First-principles data

We ran r2SCAN+rVV10 on a freestanding (112)-oriented tetragonal HfO2 (P42/nmc) thin film with a thickness of 8 cation layers (indexed on a 3.6 × 3.6 × 5.2 Å cell, with 3 × (O replaced by 2 F) on each face per 36 Å² cell) (remark: not checked against measurements; the film left that phase as it relaxed, and what it became depends on the search; rough) and found that its triplet–singlet energy difference (positive when the singlet is lower) is 5.6 eV.